Computed values

In experiments on InSe (R3m), the band gap is 1.29 eV (γ). At the HSEsol level, gamma-indium monoselenide shows a calculated energy band gap of 0.90 eV.
Experiment gives Ga0.5In0.5As (alloy) a band gap of 0.8 eV (polycrystal, 100 K, direct, n = 5e16 to 2.5e18 cm-3, photoconductivity). At the PBE0 level, GaInAs2 (P3m1) (-1.6% biaxial strain in the (0001) plane) shows a calculated energy band gap of 1.05 eV.
At the PBE0@PBE level, GeSiO4 (Cmmm) (-0.75% biaxial strain in the (001) plane) shows a calculated energy band gap of 5.38 eV.
At the LDA (VWN) level, Zn2AuV (P4/mmm) (on the lattice of MnAuZn2) shows a calculated energy band gap of 0.00 eV.
As measured, unstrained CoSc3C4 (Immm) has a band gap of 0 eV (a metal, no gap). According to optB88-vdW, CoSc3C4 (Immm) (+4.5% biaxial strain in the (001) plane) has a calculated energy band gap of 0.00 eV.
At the PBEsol level, SnSi5Ge6 (P3m1) (+3% biaxial strain in the (0001) plane, other dimensions held) shows a calculated energy band gap of 0.00 eV.
At the GW (G₀W₀@PBE) level, Sn3SiO8 (C2/m) shows a calculated energy band gap of 2.98 eV.
At the HSE06+D3(BJ) level, an atomically thin sheet of gallium triiodide shows a calculated energy band gap of 2.30 eV.
In the lab, ZnO (F-43m) shows a band gap of 3.27 eV (zinc blende). At the r2SCAN level, B3 zinc oxide shows a calculated energy band gap of 1.14 eV.
At the revPBE level, an atomically thin sheet of BiSnSbS4 shows a calculated energy band gap of 0.74 eV.
In the lab, unstrained KTa0.5Nb0.5O3 (alloy) shows a band gap of 3.6 eV. According to HSE06, NbTaK2O6 (R3m) (-2.25% biaxial strain in the (0001) plane, other dimensions held) (remark: doubtful: the cell may not be fully relaxed) has a calculated energy band gap of 3.33 eV.
When unstrained ZnTe (F-43m) is measured, the band gap is 2.3 eV (300 K). At the PBE0 level, ZnTe (F-43m) (+1.2% biaxial strain in the (001) plane) shows a calculated energy band gap of 2.41 eV.
According to rev-vdW-DF2, Sn4AsF4Cl (Cm) (+3% biaxial strain in the (010) plane, other dimensions held) has a calculated energy band gap of 0.60 eV.
At the PBE level, an atomically thin sheet of MoV2WO10 (+1% biaxial strain in its plane) shows a calculated energy band gap of 0.17 eV.
At the vdW-DF-cx level, SnGeO2 (Cmc21) shows a calculated energy band gap of 1.33 eV.
At the HSEsol level, Bi3AlIn2 (P3m1) (on the lattice of In2AlSb3) shows a calculated energy band gap of 0.00 eV.
According to PBEsol, GaAl2Sb3 (P3m1) (+0.8% biaxial strain in the (10-10) plane) has a calculated energy band gap of 0.40 eV.
At the HSE06@PBE level, Al6P5As (P3m1) (+2% biaxial strain in the (0001) plane) shows a calculated energy band gap of 2.11 eV.
At the PBE level, Pb2Zr2N3F3 (Pmmm) (at 10 GPa) shows a calculated energy band gap of 0.00 eV.
At the r2SCAN level, Cd2Pb3Se5 (C2/m) (-2% biaxial strain in the (001) plane) shows a calculated energy band gap of 0.70 eV.
At the HSE06@PBE level, MoWTe4 (P-3m1) (-1.5% biaxial strain in the (0001) plane) shows a calculated energy band gap of 1.04 eV.
At the PBE level, Sn6Cu2Ni3Co (P-3m1) shows a calculated energy band gap of 0.00 eV.
At the HSE06+D3(BJ)-ATM level, Zn3CdS2Se2 (P3m1) shows a calculated energy band gap of 1.75 eV.
In the lab, PbSe (cubic, Fm-3m) at ambient pressure shows a band gap of 0.28 eV (direct). At the PBEsol level, rock-salt PbSe (Fm-3m) (at 0.5 GPa) (remark: doubtful: the gap is so narrow that the bands may be crossed or inverted) shows a calculated energy band gap of 0.14 eV.